When a surface O atom (bonded to 3 Mg, and to Mg of the adsorbate; level with the adsorbate-free surface's top heavy atom) beside the adsorbed product of the step O-Mg(C5H5)* + O3 → O-Mg(C5H5O3)* (earlier: MgCp2 binds at O-H and loses Cp as CpH) on hydroxylated (111) surface of MgO with a bridging OH coverage of 13.1 nm⁻² (surface coverage 1.09 nm⁻²) is calculated with r2SCAN on r2SCAN+rVV10 geometries (remark: the product may have lower forms), the Bader charge of O (ground state) is -1.62 e and the Bader charge of O (with the core hole, counting its charge) is -0.89 e.

When CH3CH2OH(ads) → CH3CH2O(ads) + H(ads) on Mo(110) at a CH2CHCHCH2 precoverage of 1.8 nm⁻² (surface cell area 1.12 nm²) is calculated with optB88-vdW//rev-vdW-DF2 (remark: the same calculation in rev-vdW-DF2 missed its lab check on clean surfaces' barriers; the layer has a lower arrangement that the search missed), the activation barrier from the adsorbed reactant is 0.30 eV, the reverse activation barrier from the separately adsorbed products is 1.98 eV and the energy of the transition state less that on the clean surface, both relative to the gas is 0.10 eV.

We ran r2SCAN+rVV10 on initially bare CoSi2(111), ending in a Si-Co-Si trilayer, after adsorbing 12.8 O per nm² (1.10 nm² cell) (remark: a rebuilt layer, which a real surface needn't reach; from a provisional projection) and found that its mean ICOHP of the intact back bonds to Co before the modification (surface Si bonded to 2 O of the added atoms) is -2.43 eV and its mean ICOHP of the intact back bonds to Co after the modification (surface Si bonded to 2 O of the added atoms) is -3.16 eV.

When the ligand transfer Cl* + Zn(C2H5)2 → C2H5* + ZnCl(C2H5), which hands C2H5 to a top Cu atom (originally bonded to 3 Cl) on CuCl(110) facet (1.60 nm² surface cell) is calculated with r2SCAN+rVV10 (remark: the saddle may be that of another motion; the whole slab distorted, so it may not be the real surface), the Bader charge of the reacting Cu atom at the transition state is 0.39 e, the Bader charge of the reacting Cl atom at the transition state is -0.61 e, the Bader charge of the reacting Zn atom at the transition state is 0.94 e and the Bader charge of the reacting C atom at the transition state is -0.23 e.

We ran r2SCAN+rVV10//rev-vdW-DF2 on CH3 on the Al-terminated (110) surface of Al3Ti precovered with 6.4 I/nm² (surface cell area 1.4 nm²) (remark: the same calculation in rev-vdW-DF2 missed its lab check on clean surfaces; an adsorbed state may be short-lived; the layer has a lower arrangement that the search missed) and found that its adsorption energy (negative if bound) is -0.97 eV.

When a C atom (in C16H41N4Nb; bonded to 3 H and C; one of 9 alike) of reacted Nb(NtBu)(NEt2)3 (turned into C16H41N4Nb (with H2 from the slab, on O)) on α-cristobalite SiO2(101) surface with 4.9 single silanol groups per nm² (surface coverage 0.61 nm⁻²) is calculated with PBEsol ΔSCF on r2SCAN+rVV10 geometries (remark: not checked against measurements; other products may be lower), the core-level C 1s binding-energy shift (relative to C bonded to 3 H and C in gaseous Nb(NtBu)(NEt2)3, a mean over 9 such atoms) is 0.65 eV.

We ran HSE06 on r2SCAN+rVV10 geometries on wurtzite GaN with Ca on 16.7% of the cation sites and Hf on 16.7% of the cation sites ((0001) film at +2% biaxial strain, one quasi-random Ga32Ca8Hf8N48 cell, uniform polarization reversal through the layered hexagonal structure) (remark: not checked against measurements) and found that its switching barrier is 264.9 meV per formula unit.

We ran optB88-vdW on rev-vdW-DF2 geometries on an ordered monolayer of the carboxylic acid C7H6O2 (R-COOH → RCOO* + H*, R = phenyl, H* on a surface anion) on bare tetragonal SrTiO3(001), TiO2-ended (remark: this kind of calculation missed its lab check) and found that its packing density with the lowest energy per molecule (out of 2.2, 3.3 and 4.95) is 3.30 molecules/nm².

We ran HSE06 on r2SCAN geometries on an In atom (bonded to 5 O; to 6 O without the defect; 2.68 Å from the defect) at an O vacancy holding one H (charge +1; as H on metal; the missing O was bonded to 3 In and 1 Ga; nearest metals Ga at 1.9 Å, In at 2.1 Å, In at 2.3 Å, In at 2.7 Å and In at 3.6 Å) in a-In-Ga-O (cation ratio In:Ga = 1:2) (remark: such values missed their lab check, which had only other elements; a learned potential made the glass) and found that its quadrupole coupling C_Q of ¹¹⁵In is 219 MHz.

When a N(i)-Sc(Ga) pair in GaN (charge +1, Cs symmetry, local vibrational mode: the highest of 2, mainly a stretch of N-N) is calculated with DFT-r2SCAN, the isotope shift of the harmonic wavenumber (¹⁵N in place of ¹⁴N at the defect's N) is -26.8 cm-1 and the isotope shift of the harmonic wavenumber (¹⁵N in place of ¹⁴N at an N 1.26 Å from the defect's N) is -24.6 cm-1.

When atomic site-swapping disorder in hexagonal VSi2 (P6222) (S = 0.50, where S = 1 is full order and S = 0 a random alloy, magnetic moments started ferromagnetic) is calculated with LDA on PBEsol geometries (remark: the lattice partly rebuilt itself on relaxing; a cell changed shape, which a film might not allow), the density of states at the Fermi level is 0.54 states/(eV atom) and the energy above the perfect crystal is 0.356 eV/atom.

When a Va(Si)-Te(Si) pair in Si (charge 0, spin 1, about C3v symmetry, nucleus: Si with 4 Si at 2.36 Å, 3.95 Å from the atom with the most spin, mean of 3 alike) is calculated with DD-PBE0 on HSE06 geometries (remark: the ground state is unsure), the net spin on the atom (in its Voronoi cell) is 0.023 electrons.

We ran PBEsol + Kubo-Greenwood on antisite disorder in TiSi (Pnma) (long-range order parameter 0.75, where 1 is ordered and 0 random, begun with parallel moments, atoms at rest, averaged over directions, two spin channels in parallel) (remark: not checked against measurements; spin mixing could raise it; may be somewhat high, as the method gives the perfect crystal a resistivity too; the host has few or slow carriers, so it may be off severalfold; the lattice partly rebuilt itself on relaxing; a cell changed shape, which a film might not allow; relaxed without spin) and found that its residual resistivity is 185 μΩ cm.

When an added chlorine atom in amorphous Ru70Ta30 (in one cell, at the most stable site, with nearby atoms Ru 2.32, Ru 2.35, Ru 2.46, Ta 2.50, Ta 2.59, Ta 2.62 Å away) is calculated with DFT-r2SCAN (remark: a learned potential made the glass), the Bader charge of Cl is -0.77 e, the rough partial volume of Cl is 13.2 Å³ and the largest displacement of a host atom (one of Ru) is 0.92 Å.

When a Va(Ni)-O(i) pair in orthorhombic Ni5Al3 (Cmmm) (V_Ni on the 2a site, axes chosen with a < b) is calculated with DFT-r2SCAN (remark: not checked against measurements; a lower pair with a displaced host atom isn't counted), the formation energy relative to that of O's most stable site (extreme Ni-rich limit, where a native defect costs no energy) is 0.70 eV, the formation energy relative to that of O's most stable site (extreme Al-rich limit, where a native defect costs no energy) is 0.70 eV and the formation energy relative to that of O's most stable site (chemical potentials midway between their two extremes) is 0.70 eV.

We ran r2SCAN molecular dynamics on a primary As recoil in ordered In0.5Ga0.5As (CuAu-ordered zinc blende, struck atom bonded to 2 Ga and 2 In, 144-atom supercell at 0 K, kick along [1 -0.03 0.14], 47° off the nearest bond, aimed 1.8 Å wide of the Ga atom 4.5 Å ahead, single trajectory following a 11.9 eV recoil) and found that its distance of the struck atom from its site (at 7.1 fs) is 0.39 Å, its distance of the struck atom from its site (at 9.2 fs) is 0.50 Å, its distance of the struck atom from its site (at 13.54 fs) is 0.72 Å, its distance of the struck atom from its site (at 18.17 fs) is 0.94 Å, its distance of the struck atom from its site (at 28.57 fs) is 1.38 Å and its distance of the struck atom from its site (at 40.49 fs) is 1.82 Å.